β-Si3N4(0001) termination carrying 6.0 NH2 + 6.0 NH per nm², surface N atom (bonded to 2 Si, and to Al of the adsorbate; 1.5 Å below the adsorbate-free surface's top heavy atom) beside the adsorbed product of the step N-H* + AlMe2Cl → N-AlMeCl* + CH4, coverage 0.67 per nm² by HSE06 ΔSCF on r2SCAN+rVV10 geometries (remark: its lab check passed, but had no case like this; the product may have lower forms) → binding energy E_b of the nitrogen 1s level with respect to the vacuum level of the surface without adsorbates (calibrated to one measured line) 399.98 eV, N 1s binding energy shift relative to the substrate peak -0.45 eV
(101) surface of α-cristobalite SiO2 with a single-silanol density of 4.9 nm⁻², N atom (in C16H36MgN4; bonded to 2 C and Mg; one of 2 alike) of reacted bis(N,N'-diisopropylacetamidinato)magnesium (turned into C16H36MgN4 (with H2 from the slab, on O)), coverage 0.61 per nm² by HSE06 ΔSCF on r2SCAN+rVV10 geometries (remark: its lab check passed, but had no case like this; other products may be lower) → binding energy E_b of the nitrogen 1s level with respect to the vacuum level of the surface without adsorbates (calibrated to one measured line) 404.15 eV